Calculated properties

crystal & system & theory & remark & ⁷¹Ga quadrupole coupling constant (C_Q) [MHz] \\
\hline
amorphous InGaZnO4 of low density (5.53 g/cm³) & Ga atom (bonded to 4 O; 2.96 Å from the defect) at an O vacancy holding one H (charge +1; as H on metal; the missing O was bonded to 2 In and 1 Ga; nearest metals Ga at 2.0 Å, In at 2.1 Å, In at 2.7 Å, Ga at 3.0 Å and Zn at 3.3 Å) & HSE06 on r²SCAN geometries & such values missed their lab check; a learned potential made the glass & -14.9 \\